Computed values

* Y2RhPd (space group Pmc2_1, #26): DFT-r2SCAN states at the Fermi level 0.58 per eV per atom
* La3Co2ScO9 (space group P-3m1, #164): r²SCAN+U calculated band gap 2.54 eV
* C6H14ClNO5 (space group P21): r²SCAN+rVV10 electron mass (along b) 1.8 m_e, electron mass (at 12° from [101]) 1.8 m_e, electron mass (at 6° from [10−1]) 5.0 m_e
* C10H10O6 (space group C2/c, #15): r²SCAN+rVV10 electron density of states mass 11 m_e, effective density of conduction states at 300 K 9.4e+20 per cm³, distance to the next conduction band 0.10 eV, hole mass 3.3 m_e, hole density of states mass 3.2 m_e, effective density of valence states at 300 K 1.4e+20 per cm³
* Be2CoCl6 (space group C2/c, #15): r²SCAN+U electron density of states mass 26 m_e, effective density of conduction states at 300 K 3.4e+21 per cm³, distance to the next conduction band of its spin 0.05 eV, hole mass 5.5 m_e, hole density of states mass 6.7 m_e, effective density of valence states at 300 K 4.3e+20 per cm³
* Ca3Ni3Cu (space group Cmcm, #63): DFT-r2SCAN states at the Fermi level per eV per atom of its element (Ca 3d) 0.30, states at the Fermi level per eV per atom of its element (Ni 3d) 0.73, states at the Fermi level per eV per atom of its element (Cu 3d) 0.16
* La2Ni2In3 (space group C2/m, #12): DFT-r2SCAN elastic constant (C46) -6.6 GPa
* Ta5Nb4Au (space group P4/mmm, #123): DFT-r2SCAN width of hyperbolic range 0.00 eV, mean interband ε2 from 800 to 2500 nm 54
* Tl2NiPtO6 (space group C2/m, #12): r²SCAN+U mean Bader basin volume (Tl) 15.9 Å³, mean Bader basin volume (Ni) 8.7 Å³, mean Bader basin volume (Pt) 12.0 Å³, mean Bader basin volume (O) 10.9 Å³
* Rb2ReH9 (space group P-62m): DFT-r2SCAN electrons per atom (filled shells, Rb 4p) 6.0, band centre from the valence band top (filled shells, Rb 4p) -8.74 eV, electrons per atom (filled shells, Re 5d) 6.1, band centre from the valence band top (filled shells, Re 5d) -1.16 eV, electrons per atom (filled shells, H 1s) 1.2, band centre from the valence band top (filled shells, H 1s) -1.16 eV
* CsBr2F11 (space group I4/mcm, #140): DFT-r2SCAN field gradient Vzz (Cs) -1.58 ×10²¹ V/m², field gradient's asymmetry (Cs) 0.04, quadrupole coupling size (Cs) 0.131 MHz, highest NQR line (Cs) 0.028 MHz, field gradient Vzz (Br) -11.5 ×10²¹ V/m², field gradient's asymmetry (Br) 0.00
* ZrTc2 (space group P6_3/mmc, #194): DFT-r2SCAN (remark: metallic, and in good metals electrons carry most of the heat) electronic thermal conductivity by Wiedemann Franz at 300 K 8.2 W/(m K), bulk over shear modulus 6.73, longitudinal sound speed 5.40 km/s, transverse sound speed 1.90 km/s, mean sound speed 2.16 km/s, Debye temperature 250 K, minimum lattice thermal conductivity 0.78 W/(m K)